Computed values

Calculations on CsCOF3 in P21/c with BSE on r2SCAN yield a C K-edge linear dichroism of 23.40 Mb and an E_CBM − E_peak for the first C K-edge XANES peak (BSE) of 4.3 eV. With BSE on r2SCAN, we obtain for CaCN2 in R-3m a C K-edge linear dichroism of 20.80 Mb and an E_CBM − E_peak for the first C K-edge XANES peak (BSE) of 3.4 eV.